DFT results

[r2SCAN] interstitial H at the asymmetric 52.2° grain boundary (3 -4 0)/(2 -11 10) (Σ75) in fcc Cu, site ranked 3 of 151 from the most stable by a learned potential, 1.04 solute atoms per nm² (remark: not checked against measurements; may depend on the cell's size): solute energy relative to that at its most favourable site in bulk Cu (negative values indicate a segregation tendency) = -0.26 eV